Within one-shot HSE06 on r2SCAN+rVV10 orbitals and geometries, a free-standing (210) film of 8 cation layers cut from antipolar orthorhombic (Pbca) Hf0.5Zr0.5O2 (indexed on a 10.0 × 5.2 × 5.1 Å cell, Hf and Zr in alternate planes, with 6 H2O taken up on each face per 73 Å² cell) (remark: not checked against measurements; sensitive to the arrangement of H) is found to have a Δ(E_vac − E_VBM) relative to the bare film (bulk VBM, mean of the two faces) of 0.08 eV.
a slab model of the orthorhombic Pca21 HfO2 (011) surface (free-standing, 8 cation layers) (polar axis [001], 1 added O (peroxo) per side per 37 Å² cell) was studied in one-shot HSE06 on r2SCAN+rVV10 orbitals and geometries (remark: not checked against measurements; the bare film is only metastable; it may have no barrier to the lower form; only metastable), where its Δ(E_vac − E_VBM) relative to the bare film (bulk VBM, mean of the two faces) equals 0.22 eV.
an unsupported 4-cation-layer slab model of the rutile (P42/mnm) SnO2 (110) surface ((2×1) surface cell of 43 Å², 2 HF adsorbed per side) was studied in one-shot HSE06 on r2SCAN+rVV10 orbitals and geometries (remark: not checked against measurements; sensitive to the arrangement of H), where its Δ(E_vac − E_VBM) relative to the bare film (bulk VBM, mean of the two faces) equals 0.21 eV.
Within r2SCAN+rVV10, a slab model of the orthorhombic Pca21 ZrO2 (101) surface (free-standing, 6 cation layers) (polar axis ∥ c, H2O adsorbed on both sides (3 per side per 37 Å² cell), the positive side losing 1 H⁺ per cell to the negative side) (remark: not checked against measurements; the bare film is only metastable; sensitive to the arrangement of H) is found to have a Δ(E_vac − E_VBM) relative to the bare film (bulk VBM, mean of the two faces) of -0.96 eV.
a free-standing (10-10) film of hexagonal La2O3, space group P-3m1, 4 cation layers thick (Miller indices referred to a 3.9 × 3.9 × 6.1 Å cell, 2×1 surface cell, 2 H2O adsorbed per 48 Å² cell on each surface) was studied in HSE06 on r2SCAN+rVV10 geometries (remark: not checked against measurements; the bare film is only metastable; sensitive to the arrangement of H), where its Δ(E_vac − E_VBM) relative to the bare film (bulk VBM, mean of the two faces) equals -0.10 eV.